Calculated properties

crystal, space group, method, remark, formation energy per atom [eV/atom]
NbAuSe2, "P6_3/mmc, no. 194", r2SCAN+SOC, doubtful: it includes the strain energy of another functional's geometry, -0.68
Fe2Rh8Zn2Sn3Pb, I4/mmm, BEEF-vdW, doubtful: it includes the strain energy of another functional's geometry, -0.27
SnGe4C, I-4m2, rMS-RPBEl, doubtful: it includes the strain energy of another functional's geometry, 0.51
ordered In0.5Al0.5P0.25Sb0.75, "Cm, no. 8", PBEsol, -, -0.13